First-principles data

compound  symmetry  functional  B_0 [GPa]
RbCrS2  R3m  SevenNet-l3i5 (machine-learned potential)  52
monoclinic In2BNSb2  Cm  PET-OMat-S (machine-learned potential)  58
tetragonal LaScAuSi2  I-4m2  DFT (PBEsol)  101
rhombohedral Ga4Al3As7  R3m  DFT (PBEsol)  71
hexagonal Zr6CoIn2  P-62m  DFT (PBEsol)  108
cubic PdAgZn2  Fm-3m  DFT (PBEsol)  140
tetragonal Nb3Mn2Pd  P4/mmm  DFT (PBEsol)  219
trigonal Pb3Ge2Sn  P3m1  PET-OMat-S (machine-learned potential)  30